With BLYP, we obtain for the (11-20) surface of Li4CdP2 (R-3m) (4.4 Å film) a surface energy per unit area of 0.40 J/m².

Calculations on a (11-20)-oriented surface of RbAsF6 (R-3) (7.8 Å film) with RPBE (remark: doubtful: it includes the strain energy of another functional's geometry) yield a surface energy per unit area of 0.03 J/m².

With PET-OMAD-S (machine-learned potential), we obtain for the (010) surface of Zn4S3Se (Cm) (9.6 Å film) a surface energy per unit area of 0.41 J/m².

With WC, we obtain for a (010)-oriented surface of CdSbS2Br (C2/m) (5.9 Å film) (remark: doubtful: it includes the strain energy of another functional's geometry) a surface energy per unit area of 0.58 J/m².

Calculations on a (111)-oriented surface of Pt3Hg (Pm-3m) (11.5 Å film) with PET-OMAD-S (machine-learned potential) yield a surface energy per unit area of 1.17 J/m².

Calculations on the (100) surface of MoNi3 (Pmmn) (8.3 Å film) with LDA yield a surface energy per unit area of 2.77 J/m².

With GGA-PBEsol, we obtain for a (10-10)-oriented surface of Mo2Ni3P (P6_3/mmc) (4.1 Å film) a surface energy per unit area of 2.83 J/m².

With SevenNet-l3i5 (machine-learned potential), we obtain for a (100)-oriented surface of rutile (TiO2) (11.6 Å film) a surface energy per unit area of 0.66 J/m². When TiO2 (rutile, P42/mnm) is measured, the mean surface energy is 2.2 J/m² (anhydrous surface).

Calculations on a (001)-oriented surface of CaBi2 (Cmcm) (11.3 Å film) with GGA-PBEsol yield a surface energy per unit area of 0.64 J/m².

Calculations on a (110)-oriented surface of zincblende GaSb (17.6 Å film) with rev-vdW-DF2 (remark: doubtful: it includes the strain energy of another functional's geometry) yield a surface energy per unit area of 0.57 J/m².

Calculations on a (110)-oriented surface of W6C5 (C2/m) (8.7 Å film) with GGA-PBEsol yield a surface energy per unit area of 2.43 J/m².

Calculations on a (010)-oriented surface of CdHgZnTe3 (Imm2) (9.0 Å film) with GGA-PBEsol yield a surface energy per unit area of 0.25 J/m².